compound	symmetry	case	theory	remark	result
Sc2Ir3Rh3B4	P2/m	Ru substituting for Ir (site 1 of 2), 1 in 6	DFT (r2SCAN)	-	DOS within ~0.4 eV of EF 0.305 states/eV per atom; spin polarization ratio near the Fermi energy 15.82 %; largest single-site spin moment (m_max) 0.221 μB
MoSi2-type AlAu2	I4/mmm, #139	gallium incorporated on the aluminum sublattice, 1 in 16	DFT (r2SCAN)	-	substitution energy E_sub 0.80 eV
CaO8SrY4	Amm2, #38	-	DFT (r2SCAN)	doubtful	mh* (harmonic average over directions) 1.445 m₀
Cu4Y3Zn2	C2/m, #12	-	SevenNet-l3i5 (machine-learned potential)	-	formation enthalpy -0.31 eV per atom
3C-CSi	F-43m, #216	vanadium incorporated on the silicon sublattice, 1 in 27	TASK	-	total magnetic moment per cell 1 μB; largest single-site spin moment (m_max) 1.081 μB
BaIrRhSn2	I-4m2, #119	-	PET-OMat-S (machine-learned potential)	-	formation enthalpy -0.49 eV per atom
Al3Pt2Sr2	C2/m, #12	-	DFT (r2SCAN)	-	minimum atomic pair distance r_min 2.554 Å
CdO6Sc2Sn	R3, #146	zirconium incorporated on the scandium sublattice (site 2 of 2), 1 in 8	PET-OMat-S (machine-learned potential)	-	substitution energy E_sub -0.01 eV
C2Sn2Ta3Ti	P3m1, #156	-	DFT-PBEsol	-	bulk modulus B 155 GPa
Th3P4-type Sb4U3	-	-	MS-PBEl	-	theoretical highest occupied to lowest unoccupied eigenvalue gap 0.000 eV
F2NpO2	R-3m, #166	isolated sheet, 1 layer	mBEEF	-	largest single-site spin moment (m_max) 1.081 μB
GeS	P6_3mc, #186	isolated sheet, 1 layer	rev-vdW-DF2	-	formation enthalpy -0.23 eV per atom
Nb3Ta4V	P4/mmm, #123	-	DFT (LDA)	-	DOS within ~0.4 eV of EF 1.437 states/eV per atom
F6ScW	Fm-3m, #225	neutral interstitial hydrogen, 32-atom cell	DFT (r2SCAN)	-	DOS within ~0.4 eV of EF 0.943 states/eV per atom
RhTeBr	P3m1	sheet, 1 layer	r2SCAN+D3(BJ)	-	avg. NN distance rNN 2.598 Å; thickness between the outermost atoms 2.948 Å; unit-cell parameter a 3.735 Å
BCaFe	P4/nmm, #129	neutral calcium-site vacancy, 24-atom cell, from the pure elements	SCAN+rVV10	doubtful: it includes the strain energy of another functional's geometry	E_f 2.25 eV
Pb4S2Se3Sn	R3m, #160	chlorine incorporated on the selenium sublattice (site 3 of 3), 1 in 12	DFT (LDA)	doubtful: it includes the strain energy of another functional's geometry	substitution energy E_sub -0.36 eV
Cu4GaPt (10-10) surface	P-3m1, #164	3.6 Å film	SevenNet-l3i5 (machine-learned potential)	doubtful	E_surf 1.44 J m⁻²
LaRh6Se8	R-3, #148	neutral selenium-site vacancy (3-fold site), 30-atom cell	r2SCAN+SOC	-	DOS within ~0.4 eV of EF 0.490 states/eV per atom
Ni3Sn-type AlLa3 (0001) surface	P6_3/mmc, #194	10.7 Å film	DFT (LDA)	-	work function Φ 3.40 eV
YbNi4As2	P42/mnm	(001) surface, 3.7 Å film	hybrid DFT (HSE06)	-	work function Φ 4.31 eV
AgSbSe	Pnma	(010) surface, 6.4 Å film	DFT (r2SCAN)	-	E_vac − E_VBM 5.11 eV
Cu2ZnSiS4	Pc	Ag substituting for Cu (site 2 of 2), 1 in 8	PET-MAD-S 1.6+D3(BJ) (machine-learned potential)	-	substitution energy E_sub 0.51 eV
Co10Fe3Mn	Pm, #6	-	MEAM (force field)	-	bulk modulus B 190 GPa